Computed values

Crystal & System & Theory & Remark & Result \\
\hline
antipolar Pbca phase of HfO2 with 6.25% cation-site Sc and 3.12% anion-site H substitution & fully relaxed Hf30Sc2O62H2 supercell, one special quasi-random structure & r2SCAN+rVV10 & - & volume/cation 32.83 Å3 \\
reaction Rh(hfac)(CO)2* → Rh(CF3C(O)CC(CF3)O)(CO)2* + H* on Rh(100) & hfac: hexafluoroacetylacetonate & RPBE//rev-vdW-DF2 & this method puts whole depositions too far uphill & reaction energy with each species adsorbed separately 0.28 eV \\